Q: What does r²SCAN give for a dilute Re solute in Os2B3 [P63/mmc]?
A: The solution energy of Re on the Os site is -1.36 eV, the solution energy of Re on the Os site at saturation is -0.02 eV and the Re_Os defect relaxation volume ΔV$_{rel}$ is 0.0 Å³.